Computed values

formula & symmetry & case & method & remark & result \\
\hline
Ca6 Cr1 O7 S1 & No. 216 & - & DFT-PBEsol & - & magnetic moment 0.13 μB/atom \\
Hg2 Mg3 Se1 Te4 & No. 160 & using the Cd3Hg2SeTe4 cell parameters & DFT-PBEsol & - & electron effective mass 0.05 m_e \\
RbKCo4Te4 (rubidium potassium cobalt telluride) & No. 12 & FM & DFT (LDA) & - & density of states within about 0.2 eV of the Fermi level 0.933 states/eV per atom; spin polarisation near the Fermi level 19.25 %; largest spin moment on one atom 0.625 μB \\
AgC5N6H3 & P21/c & -1.2% uniaxial strain along [001] & DFT-HSE06 & - & calculated smallest direct gap 3.103 eV \\
TiMo4 & C2/m & +3% biaxial strain in the (010) plane, other dimensions held & DFT-PBEsol & - & density of states within about 0.2 eV of the Fermi level 0.648 states/eV per atom; energy relative to the unstrained cell 41.71 meV/atom; mean in-plane stress, positive in tension 14.02 GPa \\
In4PbGe3Te4 & Pm & +1.5% biaxial strain in the (001) plane & rVV10 & - & energy relative to the unstrained cell 3.217 meV/atom; mean in-plane stress, positive in tension 0.965 GPa \\
AgCuBr6 & P312 & - & vdW-DF2 & - & formation energy -0.36 eV/atom \\
Li-Ag compound Li8Ag & No. 139 & - & DFT-HSE06 & - & density of states within about 0.2 eV of the Fermi level 0.382 states/eV per atom \\
Nb-Pt-Pd compound Nb2PtPd3 & No. 25 & -1.5% (100) biaxial strain & PET-OMAD-S (machine-learned potential) & - & energy relative to the unstrained cell 7.041 meV/atom; mean in-plane stress, positive in tension -4.745 GPa \\
NbS2 & P63/mmc & -3% uniaxial strain along [11-20] & GFN1-xTB (tight binding) & doubtful: it relaxed to a cell whose proportions differ from the given one's by over 8% & density of states within about 0.4 eV of the Fermi level 0.900 states/eV per atom; energy relative to the unstrained cell 3.782 meV/atom; uniaxial stress, positive in tension -3.063 GPa \\
Bi3 Sb1 Se1 Te5 & No. 160 & +1% (0001) biaxial strain & HSE06+D3 & - & volume 33.2 Å³/atom \\
Al1 As7 B6 & No. 146 & - & WC & - & volume 14.8 Å³/atom \\